Computed values

formula & symmetry & case & functional & remark & result \\
\hline
the gas-phase oxidative addition Ir(acac)(cod) + CH3CH2I → Ir(C2H5)(acac)(cod)I & - & acac: acetylacetonate, cod: 1,5-cyclooctadiene & ωB97X-D3(BJ) & - & carbon–iodine distance across the broken bond in the product 3.23 Å; Mayer bond order between the formerly bonded C and I atoms in the product 0.03; length of the new iridium–carbon bond in the reaction product 2.14 Å; MBO(Ir–C) for the new bond in the product 0.95; length of the new iridium–iodine bond in the reaction product 2.65 Å; MBO(Ir–I) for the new bond in the product 0.89 \\
amorphous In-Ga-Zn oxide (In:Ga:Zn = 1:2:1) & - & O atom (bonded to 1 In and 2 Ga; 3.48 Å from the defect) at interstitial H (charge -1; as a hydroxyl; nearest metals Ga at 2.5 Å, Ga at 2.5 Å, Ga at 2.8 Å, In at 2.8 Å and In at 3.0 Å) & LAK on r2SCAN geometries & such values missed their lab check; a learned potential made the glass; it may ionize in a larger cell; metals trap two of the electrons, and in HSE06 such forms are almost never as stable as charge +1; includes a lasting rearrangement of the glass & ¹⁷O quadrupolar coupling constant C_Q 5.57 MHz \\
monoclinic ZrO2(-111) hydroxylated to 4.5 bridged OH groups/nm² & - & surface O atom (bonded to Zr, and to Zr of the adsorbate; 0.6 Å above the adsorbate-free surface's top heavy atom) beside the adsorbed product of the step O-H* + O-Zr(NMe2)3* → (O)2Zr(NMe2)2* + HNMe2 (earlier: Zr(NMe2)4 binds at O-H and loses NMe2 as HNMe2), adsorbate coverage of 0.75 per nm² & r2SCAN+rVV10 & the product may have lower forms & length of the O–Zr bond 2.04 Å; surface–adsorbate O–Zr bond length 1.92 Å \\
RuSi & Pm-3m & in tension along [211], other stresses relaxed & DFT (PBEsol) & past the first instability in r2SCAN & true tensile stress σ at ε = 7.5% 16.0 GPa; true tensile stress σ at ε = 10% 19.2 GPa; true tensile stress σ at ε = 12.5% 21.2 GPa; true tensile stress σ at ε = 15% 22.5 GPa; true tensile stress σ at ε = 17.5% 23.3 GPa; true tensile stress σ at ε = 20% 23.4 GPa \\
SiH3 on PtSi(011) (axes b < a < c), Si termination, precovered with 10.1 F per nm² & - & A = 1.58 nm² & optB88-vdW//rev-vdW-DF2 & the same calculation in rev-vdW-DF2 missed its lab check on clean surfaces; the surface itself rearranges; the layer rearranges into a lower form than its reference; an adsorbed state may be short-lived; may include a further rebuilding of the surface & formation energy w.r.t. SiH4(g) + H2(g) -0.45 eV; shift in adsorption energy vs. the clean surface (positive if weaker) 0.45 eV \\
reaction Ir(EtCp)(chd)* + O* → Ir(cyclo[C(CHCH3)CHCHCHCH])(chd)* + OH* on Ir(111) precovered with 7.4 O per nm² & - & 1.61 nm² cell, chd: 1,3-cyclohexadiene & r2SCAN+rVV10//rev-vdW-DF2 & the same calculation in rev-vdW-DF2 missed its lab check on clean surfaces' barriers; it binds differently on the clean surface; the clean surface's cell may differ in width & TS energy shift, covered minus clean surface, gas-referenced 0.51 eV \\
Zn2SnO4 (P4122), with 12.5% of Zn replaced by W (3.1 × 10^21 cm^-3) & - & neutral impurity under periodic boundary conditions, site surrounded by 6 O, site-symmetry group 2, cell held at the undoped r2SCAN lattice, without spin-orbit coupling & TASK on r2SCAN geometries & not checked against measurements; the valence band edge is ill-defined & W d-band center (minority spin, in the conduction band) relative to the valence band maximum 6.11 eV; E_min − E_VBM of the minority-spin W d level in the conduction band 5.28 eV; top of the minority-spin-channel W d band inside the conduction band, referenced to the VBM 6.65 eV; minority-spin W d-level occupancy in the CB 0.0 %; W projection of the minority-spin W d-like band in the CB 55 % \\
α-cristobalite SiO2(101) with 4.9 single silanols per nm² & - & reaction O-Ga(NMe2)2* + NH3 → O-Ga(NH2)(NMe2)* + HNMe2 (co-reactant's ligand exchange; following O-H* + Ga(NMe2)3 → O-Ga(NMe2)2* + HNMe2; the grafted Ga is bonded to one O and one OH of the surface), 1.63 nm² cell & RPBE//r2SCAN+rVV10 & not checked against measurements & ΔE from infinitely separated reactants to infinitely separated products -0.02 eV; E(separated products) − E(separated reactants) at the best site found -0.25 eV; pre-desorption reaction energy E_rxn (vs. separated reactants) -0.63 eV; desorption energy of the gaseous byproduct 0.61 eV \\